Simulation summary

PBEsol gives rhombohedral Ge₅SSe₂Te₂ (space group R3m) a lowest zone-center optical phonon frequency (negative if imaginary) of 42.22 1/cm.

r²SCAN+D3(BJ) gives wurtzite-derived Mg₂PN₃ a static dielectric constant of 9.

HSE06 predicts that monoclinic MoTi₂C (space group C2/m) has a calculated VBM–CBM gap of 0.0 eV.

rev-vdW-DF2 gives tetragonal CuBaGe₃ (space group I4mm) an electronic density of states near the Fermi level (within about 0.2 eV) of 0.270 states/eV per atom.